Within GGA-PBEsol, tetragonal cadmium tetraphosphide (CdP<sub>4</sub>) (space group P4<sub>1</sub>2<sub>1</sub>2) is found to have a calculated E<sub>g</sub>^dir of 0.943 eV. Experiment gives CdP4 (monoclinic, P21/c) a band gap of 1.0 eV.